With r2SCAN+rVV10, we obtain for the band of the O-H stretch of hydrogen-bonded OH bonded to Si (the highest in wavenumber of 3 such; one mode per cell) at the reacting site after the step O-H* + SiMe3(NC4H8) → O-SiMe2(NC4H8)* + CH4 on SiO₂ (amorphous, surface OH: 4.1 nm⁻²) (A_cell = 1.5 nm²) (remark: one small patch, and a learned potential made the glass; the product may have lower forms) a d_avg of the bonds involved in the stretching mode of 0.982 Å, a Cartesian interatomic force constant along the bond of 39.7 eV/Å² and a H···O H-bond distance of 1.76 Å.